First-principles data

Compound & Symmetry & System & Theory & Remark & Result & experimental value \\
\hline
cubic ErSb (100) on orthorhombic Sr2Ge (001) & - & - & r²SCAN+rVV10 & this method failed a lab check: work of separation & separation work 0.859 J/m2 & - \\
BiOCl on WTeSe & - & - & r²SCAN+rVV10 with HSE06 band edges & - & electron barrier from the bottom layer into the top layer -0.766 eV & - \\
orthorhombic TiGe2 (111) contact to rhombohedral NaN3 (11-20) & - & - & r²SCAN+rVV10 with HSE06 band edges & this method failed a lab check: a barrier's change between two metals on one substrate & n-SBH 3.23 eV; p-SBH 2.00 eV & - \\
β-AlInxGa1−xO3 (x = 0.5)/β-Al0.75In0.5Ga0.75O3 interface on β-In0.5Ga1.5O3(010) & - & - & a dielectric-dependent hybrid+SOC & this method failed a lab check: barrier for holes & hole barrier from the first layer into the second layer -0.0544 eV & - \\
VTe2/monolayer MoSSe (S side down) & - & - & r²SCAN+rVV10 & - & work of adhesion W_adh for rigid separation 0.291 J/m2; vertical separation dz at the interface 3.50 Å; contact work function 4.83 eV; vacuum level shift on adding the 2D layer -0.587 eV & - \\
cubic Pt (110) on trigonal CaZn2P2 (0001) & - & - & r²SCAN+rVV10 & - & closest atomic contact across the interface 2.37 Å; interface dipole potential 1.05 eV & - \\
cubic BaNbO3 (100) on orthorhombic IrSi (011) & - & - & r²SCAN+rVV10 & - & separation work 2.33 J/m2; closest atomic contact across the interface 1.70 Å; contact potential difference (CPD) -2.49 eV & - \\
hexagonal NbSe2 (0001) on orthorhombic GeF2 (101) & - & - & r²SCAN+rVV10 & this method failed a lab check: work of separation & separation work 0.238 J/m2 & - \\
orthorhombic AuSn4 (010) on cubic ThNiSn (100) & - & - & r²SCAN+rVV10 & - & closest atomic contact across the interface 2.67 Å; interface dipole potential 0.760 eV & - \\
TiMo7 & P4/mmm & - & r²SCAN & - & volume 16 Å^3/atom & - \\
Fm-3m Ag(110) on F-43m CdSe(110), fit 2 & - & - & r²SCAN+rVV10 with HSE06 band edges & this method failed a lab check: a barrier's change between two metals on one substrate & n-SBH 0.0882 eV; p-SBH 1.30 eV & Ag on CdSe: Schottky barrier for electrons 0.43 eV (300 K, vacuum cleaved, photoresponse) \\
Fm-3m Cu(100) on P-43m Cu3VS4(100) & - & - & r²SCAN+rVV10 & this method failed a lab check: work of separation & separation work 1.15 J/m2 & - \\
P-3m1 Sc2C(0001) on Pna21 ZnCl2(110), fit 3 & - & - & r²SCAN+rVV10 with HSE06 band edges & this method failed a lab check: a barrier's change between two metals on one substrate & n-SBH 0.291 eV; p-SBH 5.28 eV & - \\
Fm-3m Pt(111) on R-3c InBO3(10-14) & - & - & r²SCAN+rVV10 & this method failed a lab check: work of separation & separation work 1.23 J/m2 & - \\
cubic VH2 (110) on TiSi2 (001) [Fddd], lattice match 4 & - & - & r²SCAN+rVV10 & - & separation work 3.48 J/m2; closest atomic contact across the interface 1.97 Å; contact potential difference (CPD) 0.132 eV & - \\
ZrSe3/In2Se3-tet van der Waals heterostructure & - & - & r²SCAN+rVV10 with HSE06 band edges & - & electron barrier from the bottom layer into the top layer -0.565 eV & - \\
orthorhombic ZrGe2 (010) on tetragonal CaGeN2 (001) & - & - & r²SCAN+rVV10 & - & closest atomic contact across the interface 2.26 Å; interface dipole potential 0.621 eV & - \\
film of Ir3Ag on a-HfO2 & - & - & r²SCAN & a learned potential made the glass; this method failed a lab check: effective work function on HfO₂ & EWF 4.38 eV & - \\
Ti4N & Cmmm & (110) slab & r²SCAN & - & electron work function 3.9 eV & - \\
Fm-3m Au(111) on Pa-3 MgTe2(100) & - & - & r²SCAN+rVV10 & this method failed a lab check: work of separation & separation work 0.906 J/m2 & - \\
AlAs0.6875Sb0.3125/Al0.9375Ga0.0625P on GaAs(110) & - & - & HSE06+SOC & - & electron barrier from the first layer into the second layer -0.0499 eV; hole barrier from the first layer into the second layer 0.943 eV; theoretical bandgap of the first layer 1.14 eV; theoretical bandgap of the second layer 2.03 eV & - \\
cubic Na (111) on cubic Na2Te (111) & - & - & r²SCAN+rVV10 & this method failed a lab check: work of separation & separation work 0.284 J/m2 & - \\
Nb (100)/monolayer WSe2 & - & - & r²SCAN+rVV10 & - & work of adhesion W_adh for rigid separation 1.43 J/m2; vertical separation dz at the interface 2.35 Å; contact work function 3.64 eV; vacuum level shift on adding the 2D layer 0.402 eV & - \\
hexagonal YB2 (10-10) on hexagonal CrSb (10-10), lattice match 2 & - & - & r²SCAN+rVV10 & - & separation work 2.49 J/m2; closest atomic contact across the interface 2.08 Å; contact potential difference (CPD) 0.113 eV & - \\
Fm-3m SrF2(111) on R3m InSe(0001) & - & - & r²SCAN+rVV10 & - & separation work 0.302 J/m2; closest atomic contact across the interface 3.47 Å; interface dipole potential -0.000355 eV & - \\
Ta2ScC3 & P-3m1 & - & r²SCAN & - & ΔEf -0.8 eV/atom & - \\
ZrS2/PtSeS van der Waals heterostructure & - & - & r²SCAN+rVV10 & - & binding energy per unit area 14.4 meV/Å²; interfacial distance 3.27 Å; interface dipole energy 0.0204 eV & - \\
bilayer ZrTe3 & - & - & r²SCAN+rVV10 & this method failed a lab check: work of separation & interfacial work of separation 0.375 J/m2 & - \\
film of Ru3Ti on a-ZrO2 & - & - & r²SCAN & a learned potential made the glass & vacuum work function of the separated metal slab 4.05 eV; work of adhesion Wad for rigid separation 2.81 J/m2 & - \\
tetragonal YSi2 (101) contact to monoclinic ZrO2 (110) & - & - & r²SCAN+rVV10 with HSE06 band edges & this method failed a lab check: a barrier's change between two metals on one substrate & n-SBH 1.02 eV; p-SBH 4.19 eV & - \\
matlockite-structured BiOCl (001)–Ag (001) interface & - & - & r²SCAN+rVV10 & this method failed a lab check: a work of adhesion's change between two substrates & ideal work of separation (W_sep) 0.460 J/m2; work of adhesion (lesser of the work of separation and twice the metal surface energy) 0.461 J/m2; θc 130 degrees & - \\
P-6m2 InSe(0001) on P-3m1 MgAl2C2(0001) & - & - & r²SCAN+rVV10 with HSE06 band edges & - & hole barrier from the film into the substrate -1.11 eV; electron barrier from the substrate into the film -2.53 eV & - \\